According to HSE06, indium(III) nitride (space group #216) has a computed direct band gap of 0.369 eV. As measured, it has a band gap of 0.61 eV (zincblende, direct).